Calculated properties

Task: estimate the LC-ωPBE-D3(BJ)/SMD//B3LYP-D4 result for the aqueous cleavage of the Si-N bond of Si(NH2)F2-N(SiH3)2 (a cluster model of silicon nitride) by OH⁻ (3 further explicit waters, etchant at 1 mol/L, associative path) (remark: this method missed its lab check; ωB97M-V's Si-N barriers are far below those from measured etch rates).
Answer: Gibbs energy of activation at 25 °C taken as the largest increase from the reactants or any preceding minimum 63.6 kJ/mol and lg(k/s⁻¹) per bond from Eyring theory at 25 °C and c(etchant) = 1 mol/L 1.7

Task: estimate the ωB97M-V/C-PCM//B3LYP-D4 result for Hf–O bond cleavage in Hf(OH)₃-OHf(OH)₃ (a cluster model of HfO₂) by aqueous NH₂OH attacking through its O atom (3 additional explicit water molecules, 1 M etchant, pathway in which the metal first binds the incoming group) (remark: this method missed its lab check; the metal has fewer neighbors than in many solids, so may react far more easily than its film; the metal may hold too few waters; ωB97M-V's barriers on metals are below measured ones; forms with a further bridge, which can be much lower, were left out).
Answer: Gibbs free energy barrier at 25 °C (largest rise from the reactants or any preceding minimum, including off-path minima) 93.8 kJ/mol and lg(k/s⁻¹) per bond from Eyring theory at 25 °C and c(etchant) = 1 mol/L -3.6